First-principles data

| Crystal | Space group | System | Method | Remark | Result |
|---|---|---|---|---|---|
| pair of neutral Al and Os atoms in vacuum | - | lowest-lying state found, measured from the free-atom dissociation limit | scalar-relativistic Hartree-Fock | not checked against measurements; lacks spin-orbit coupling, which matters here | potential energy of interaction with the atoms 0.9 Å apart 182.8 eV; potential energy of interaction with the atoms 1 Å apart 116.0 eV; potential energy of interaction with the atoms 1.1 Å apart 74.30 eV; potential energy of interaction with the atoms 1.2 Å apart 48.60 eV; potential energy of interaction with the atoms 1.3 Å apart 31.97 eV; potential energy of interaction with the atoms 1.4 Å apart 20.92 eV |
| gas-phase reaction AsH2(OSiMe3) → AsH2 + OSiMe3 | - | - | r2SCAN-D4//PBE0-D3(BJ) | not checked against measurements | bond strength as the dissociation enthalpy at T = 298 K 311.8 kJ mol⁻¹ |
| oxygen interstitial defect in amorphous In-Ga-Zn oxide of metal composition In:Ga:Zn = 3:2:1 | - | at a site where it rests at charge 0 as a peroxide ion, with O bonded to Ga at 1.91 Å, In at 2.16 Å, and O bonded to Zn at 1.98 Å, Ga at 2.01 Å | HSE06 | a learned potential made the glass; not checked against measurements, and a related check on crystals missed; one site in one model | transition level ε(2−/0) measured from the VBM 1.59 eV |
| pseudomorphic Rh on monolayer h-BN | - | - | rev-vdW-DF2 | the same calculation in r2SCAN+rVV10 missed its lab check on wetting | formation energy per atom of monolayer 1 relative to the unstrained bulk metal (negative = wetting) 1.78 eV; per-atom energy of added monolayer 2 with the unstrained bulk metal as zero 0.12 eV; per-atom energy of added monolayer 3 with the unstrained bulk metal as zero 0.43 eV; change in surface free energy from the first ML at 0 K, with the metal chemical potential set to the bulk metal 5.23 J m-2; adsorption energy per atom of the first monolayer, free-atom reference (positive = exothermic) 4.33 eV |
| reaction N2H4* → 2 NH2* on Ru(0001) precovered with 1.3 PhEt per nm² | - | 1.59 nm² cell, PhEt: ethylbenzene | harmonic transition-state theory on RPBE//rev-vdW-DF2 | any barrier to entering the layer is left out | log10 of the reactive sticking probability at 300 °C, assuming no blocking by the layer -3.6 |
| gaseous CoF2 | - | - | ωB97M-V//PBE0-D3(BJ) | - | spin multiplicity of the lowest-energy spin state 4 |
| β-Si3N4(0001) with 6.0 NH2 and 6.0 NH per nm² | - | band of the scissor of NH2 bonded to Si (3 modes per cell) at the reacting site before the step N-H* + HfCp(NMe2)3 → N-Hf(C5H5)(NMe2)2* + HNMe2, 1.5 nm² cell | PBEsol | not checked against measurements | IR band intensity per simulation cell (electric field along the surface normal) 86 km/mol |
| InGaZnO4 | P2/m | interstitial N, Ga and Zn ordered in rows, charge +1, spin 1, about Cs symmetry, nucleus: O with 1 Zn at 2.00 Å and 3 In at 2.14 to 2.17 Å, 2.84 Å from the atom with the most spin, mean of 2 alike | r2SCAN on HSE06 geometries | this charge is never the stable one | ¹⁷O quadrupole coupling constant 0.89 MHz; net unpaired spin inside the atomic Voronoi polyhedron 0.030 electrons |
| Si0.5Ge0.5(100)-(2×1), with one H on each dimer atom | - | band of the Si-H stretch of SiH bonded to three Ge (one mode per cell) at the reacting site before the step Si-H* + HfCl4 → Si-HfCl3* + HCl, 1.2 nm² cell | rev-vdW-DF2 | not checked against measurements; one random arrangement of the alloy | IR band intensity per simulation cell (electric field along the surface normal) 18 km/mol |
| gas-phase ion-pair formation e⁻ + AlHEt2 → AlHEt⁺ + C2H5⁻ + e⁻ | - | - | CCSD(T)//ωB97X-D3(BJ) | not checked against measurements | thermochemical reaction threshold ΔE(0 K) 10.01 eV |
| pair of neutral O and Tc atoms in vacuum | - | spin-polarized (unrestricted), lowest state found | scalar-relativistic LDA | unlike r2SCAN's | twice the total spin projection (2S_z) at 0.15 Å 1; twice the total spin projection (2S_z) at 1.5 Å 1 |
| extra Ru atom in H-free amorphous silicon oxycarbide with 9% C | - | charge state 0, averaged over the lowest-energy site in each cell | PBEsol on r2SCAN geometries | not checked against measurements; the glass is a bond-switching model | solution energy relative to bulk Ru 3.40 eV; solution energy with a gas-phase Ru atom as reference -4.37 eV |
| pair of neutral Fe and W atoms in vacuum | - | lowest state found, head-on (180° c.m. scattering), c.m. energies | scalar-relativistic MP2 | not checked against measurements; lacks spin-orbit coupling, which matters here; far from CCSD(T), as second order isn't enough | classical turning point at 3 eV 1.400 angstrom; classical turning point at 10 eV 1.332 angstrom; classical turning point at 30 eV 1.218 angstrom |
| reaction Mo(NH2)(OH)* + H* → Mo(NH2)* + H2O* on β-Mo2N(001) | - | - | non-spin-polarized r2SCAN+rVV10//rev-vdW-DF2 | the same calculation in rev-vdW-DF2 missed its lab check; these minima needn't be the lowest | activation barrier of the forward step, referenced to the local minimum just before the saddle point 1.426 eV; E<sub>TS</sub> − E(local minimum just after the TS) 0.573 eV |
| one H2O molecule on free-standing monolayer h-BN with a ten-atom hole (two fused rings) whose 8 rim atoms each carry one H | - | transition state for passage through the defect, whose two faces differ after relaxation, one taken as the upper | r2SCAN+rVV10 | the molecule can also react with the sheet | longest O-H bond length in the molecule 0.967 Å; guest-induced pore widening (mean lateral shift of the nearest atoms away from the guest) 0.04 angstrom; maximum displacement of the membrane atoms 0.77 angstrom; membrane deformation energy 0.06 eV; net magnetic moment 0.00 μB |
| hexafluoroacetylacetone (enol) adsorbed on Co(0001), with a full layer of H in fcc hollows | - | coverage 1.19 per nm², intact | r2SCAN+rVV10 | - | shortest nonbonded distance from F of the adsorbed species to Co of the substrate surface 3.36 angstrom |
| a-SiO<sub>2</sub> (4.1 OH/nm²) | - | full inhibitor layer of phenylphosphonic acid (bound by PhPO3H2 + OH* → PC6H6O3* + H2O), 1.45 nm² slab cell, inhibitor loading 3.4 molecules/nm² | optB88-vdW//r2SCAN+rVV10 | r2SCAN+rVV10 missed its lab check on layers' densities and losses; one patch of a glass that a learned potential made; the slab has a lower form | average energy change of the reaction per molecule -0.90 eV; reaction energy of putting back the most weakly held molecule -0.57 eV |
| gas-phase reaction Al(CH3CH(CH3)O)(CH3)2 + HOSiH2OSiH2OH → Al(OSiH2OSiH2OH)(CH3)2 + CH3CH(CH3)OH | - | path: proton relay through the neighboring OH; second reactant: a molecular model of a pair of neighbouring silanols; surface modeled: silica | r2SCAN-D4//ωB97X-D3(BJ) | not checked against measurements; the saddle lies below the separated products; the direct proton transfer may be lower | enthalpy of activation at 298 K (singlet pathway, from separated reactants) -123.7 kJ mol⁻¹ |
| SrTiO<sub>3</sub> in the perovskite structure with 1 Ta and 1 N substituting for Ti and O, respectively, per 8 f.u. | - | lowest in energy of the arrangements tried, cell shape and volume relaxed, space group P1 | r2SCAN+rVV10 | not checked against measurements | effective coordination number of Ti 5.8; maximum atomic displacement of Ti relative to its ideal position 0.10 angstrom; average length of the bonds to tantalum 1.986 angstrom; shortest Ta bond length 1.909 angstrom; effective coordination number of Ta 5.9; maximum atomic displacement of Ta relative to its ideal position 0.10 angstrom |
| HfO<sub>2</sub>:(In,Ta) in the polar Pca2₁ phase, on 6.25% and 6.25% of cation sites respectively | - | relaxed lattice parameters and positions (zero stress), one Hf<sub>28</sub>In<sub>2</sub>Ta<sub>2</sub>O<sub>64</sub> SQS, no configurational averaging | PBEsol | not checked against measurements | average high-frequency dielectric constant ε<sub>∞</sub> 5.20 |
| tetragonal P42/nmc HfO<sub>2</sub> with In substituting 12.5% of the cation sites and charge-compensating vacancies on 3.12% of the O sites | - | relaxed lattice parameters and positions (zero stress), one Hf<sub>28</sub>In<sub>4</sub>O<sub>62</sub> SQS, no configurational averaging | HSE06 on r2SCAN+rVV10 geometries | not checked against measurements; the tetragonal cell is distorted, and is tetragonal only on average | E<sub>HOMO</sub> − E<sub>HOMO</sub>(polar Pca2_1 phase), anion-aligned 0.05 eV; lowest unoccupied level relative to that of the polar Pca21 phase, aligned at the anions 0.26 eV |
| the aqueous conversion of [In(OH)(H2O)5]²⁺ (octahedral, singlet) to [In(OH)(H2O)4]²⁺ (trigonal bipyramidal, singlet) | - | balanced by liquid water | ωB97M-V/SMD//B3LYP-D4 with no outer waters | not checked against measurements | ΔG° at 25 °C 26.5 kJ mol⁻¹ |
| WC | P-6m2 | Ag replacing C | PBEsol on r2SCAN geometries | not checked against measurements | solution energy of Ag relative to bulk Ag and diamond 10.02 eV |
| Cl-terminated Si(001)-2×1 (except at the reaction site) | - | reaction AsH2C(CH3)3(g) → AsHC(CH3)3* + H* (dissociative adsorption) at the two atoms of one dimer (bare Si and bare Si), periodic cell with a 2.36 nm² cross section | HSE06-D3(BJ)//r2SCAN+rVV10 with a ωB97M-V cluster correction | r2SCAN+rVV10 missed its lab check on barriers | forward barrier from the adsorbed state 1.06 eV; ΔE<sub>TS</sub> (vs. separated reactants) -0.81 eV; reverse barrier 1.77 eV |
| (110)-oriented RhAl surface | Pm-3m | - | r2SCAN+rVV10//rev-vdW-DF2 | not checked against measurements | E<sub>vac</sub> − E<sub>F</sub> 4.98 eV |
| α-Ga2O3 | R-3c | As on Ga's site, neutral | PBEsol | - | As self-force constant along the softest principal axis 13.5 eV/Å²; on-site force constant of As along the intermediate principal axis 14.6 eV/Å²; As self-force constant along the stiffest principal axis 14.6 eV/Å² |
| hydroxylated monoclinic ZrO2(-111), with 4.5 bridging OH per nm² | - | N atom (in C6H18N3O3Zr; bonded to 2 C and Zr, and to Zr of the surface; one of 2 alike) of the adsorbed product of the step O-Zr(NMe2)3* + O3 → O-Zr(NMe2)2(NMeCH2-OOOH)* (earlier: Zr(NMe2)4 binds at O-H and loses NMe2 as HNMe2), coverage 0.75 per nm² | PBEsol ΔSCF on r2SCAN+rVV10 geometries | its lab check passed, but had no case like this; the product may have lower forms | N 1s binding energy (referenced to the vacuum level of the adsorbate-free surface, calibrated to one measured line) 402.94 eV |
| CH<sub>3</sub>NCCH<sub>2</sub>/CoSi<sub>2</sub>(111) (Si-terminated) | - | - | rev-vdW-DF2 | this method missed its lab check | E<sub>ads</sub> (negative if bound) -2.37 eV; ΔE<sub>form</sub> with CH<sub>4</sub>, NH<sub>3</sub> and H<sub>2</sub> gases as the energy reference 2.74 eV |
| GeH<sub>4</sub> adsorbate on the Ti-terminated face of bare TiN(111) | - | coverage 1.08 per nm², reacted: split into GeH (on Ti) and 3 × H (on Ti), 3 Ge-H bonds opened | RPBE | the same calculation in r2SCAN+rVV10 missed its lab check; may include a change of the slab's magnetic state; the slab's magnetism is unchecked | E<sub>ads</sub> for reactive adsorption from the gas phase (negative if exothermic) -5.17 eV |
| gaseous Ru(acac)3 | - | name: tris(acetylacetonato)ruthenium | PBE0-D3(BJ)//ωB97X-D3(BJ) | not checked against measurements | VIE 6.54 eV; first adiabatic ionization energy 6.34 eV; electron affinity (vertical) 1.33 eV; adiabatic electron affinity EA_ad 1.55 eV; anion VDE 1.67 eV |
| solid Cu(C5H2F7N2)2 (C5H2F7N2 has SMILES N=C(C(F)=C([NH-])C(F)(F)F)C(F)(F)F) | - | molecular crystal, space group P21/c, 2 formula units per primitive cell | rev-vdW-DF2 | - | mass density 2.275 g/cm³; lattice parameter along the unique axis 9.703 angstrom; Γ-point frequency of the lowest optical branch 35 cm-1 |
| aqueous-phase reaction of H<sub>3</sub>PO<sub>4</sub>, aided by H<sub>3</sub>O⁺, with the silicon nitride model compound Si(OH)<sub>3</sub>-N(SiH<sub>3</sub>)<sub>2</sub> to break the Si–N bond | - | 1 M pre-complexed etchant, +3 explicit H2O, associative route | PBE0-D3(BJ)/SMD//B3LYP-D4 | this method missed its lab check; ωB97M-V's Si-N barriers are far below those from measured etch rates | Gibbs energy of activation at 25 °C taken as the largest increase from the reactants or any preceding minimum 54.4 kJ mol⁻¹; log10 of the per-bond transition state theory rate in s⁻¹ at 25 °C with 1 M preformed etchant complex 3.3 |